| formula | space group | system | theory | result |
|---|---|---|---|---|
| Ba2TiSe4 | P21/m | at 300 K | r2SCAN+rVV10 | cubic forces at classical thermal displacements percent of harmonic 18; four phonon percent of heat carrying phonons scattering 15; tunnelling percent of conductivity 15 |
| SrMnSeO6 | P312 | at 600 K | r2SCAN+U | lattice thermal conductivity within one 100 nm grain (a) 5.6 W/(m K); lattice thermal conductivity within one 100 nm grain (b) 5.6 W/(m K); lattice thermal conductivity within one 100 nm grain (c) 2.4 W/(m K) |
| Ba3Er2Cu2PtO10 | C2/m | at 300 K | DFT-r2SCAN | lattice thermal conductivity 3.9 W/(m K); isotopically pure lattice thermal conductivity 3.9 W/(m K); lattice thermal conductivity in 100 nm grains 2.7 W/(m K); lattice thermal diffusivity 1.6 mm²/s; isochoric heat capacity 2.43 MJ/(m³ K); heat capacity weighted anharmonic linewidth percent of frequency 2.2 |
| double perovskite Ba₂CaTeO₆ | - | - | DFT-r2SCAN | highest polar longitudinal frequency 731 cm-1 |